Computed values

Mg4Sc5Ni (space group P4/mmm); PBEsol; density of states within about 0.4 eV of the Fermi level: 1.032 states/eV per atom